Computed values

gas-phase reaction MoOCl4 + Si(NH2)(OSiH3)3 → Mo(OSi(OSiH3)3)(NH2)Cl4, second reactant: a molecular model of an amino group on oxide; surface modeled: silicon oxynitride by ωB97M-V//ωB97X-D3(BJ) (ωB97X-V for some structures) (remark: not checked against measurements) → Δ‡H at 298 K (singlet PES, referenced to separated reactants) 81.3 kJ/mol
gas-phase reaction RuO4 + SiH(OSiH3)3 → RuO2(OSi(OSiH3)3)(OH), second reactant: a molecular model of a hydride; surface modeled: silica by PW6B95-D3(BJ)//ωB97X-D3(BJ) (remark: not checked against measurements) → Δ‡H at 298 K (singlet PES, referenced to separated reactants) 26.1 kJ/mol
gas-phase reaction SiH<sub>3</sub>CH<sub>3</sub> + HCl → SiH<sub>3</sub>Cl + CH<sub>4</sub> by r²SCAN-D4//ωB97X-D3(BJ) (remark: the same calculation in ωB97M-V missed its lab check on activation energies) → Δ‡H at 298 K (singlet PES, referenced to separated reactants) 148.4 kJ/mol
the gas-phase reaction HfCpCl3 + SiF(OH)(OSiH3)2 → Hf(OSiF(OSiH3)2)CpCl2 + HCl, second reactant: a molecular model of a silanol beside a fluoride; surface modeled: silica by PW6B95-D3(BJ)//ωB97X-D3(BJ) (remark: not checked against measurements; the saddle lies below the separated products) → Δ‡H at 298 K (singlet PES, referenced to separated reactants) -13.6 kJ/mol
gas-phase abstraction reaction of H atoms with IrH(CO)<sub>4</sub> to give Ir(CO)<sub>4</sub> and H<sub>2</sub> by PBE0-D3(BJ)//ωB97X-D3(BJ) (remark: the same calculation in ωB97M-V missed its lab check on activation energies; strong spin-orbit coupling is left out) → ΔH‡(298 K) relative to separated reactants on the doublet surface -4.3 kJ/mol
gas-phase reaction MoOCl4 + cyclo[OSiH2OSiH2OSiH2] → MoO(OSiH2OSiH2OSiH2Cl)Cl3, second reactant: a molecular model of a siloxane ring of three Si; surface modeled: silica by r²SCAN-D4//ωB97X-D3(BJ) (remark: not checked against measurements) → Δ‡H at 298 K (singlet PES, referenced to separated reactants) 67.5 kJ/mol
gas-phase reaction GeMe4 + NH3 → GeMe3(NH2) + CH4 by ωB97M(2)//PBE0-D3(BJ) (remark: not checked against measurements; the barrier from the reactants' complex may be much higher) → enthalpy of activation at 298 K (one step, relative to separated reactants) 234.6 kJ/mol
the gas-phase protolysis Pt(CH3)2(cod) + HCl → Pt(CH3)(cod)Cl + CH4, cod: 1,5-cyclooctadiene by PW6B95-D3(BJ)//ωB97X-D3(BJ) (remark: the same calculation in ωB97M-V missed its lab check on activation energies) → Δ‡H at 298 K (singlet PES, referenced to separated reactants) 43.2 kJ/mol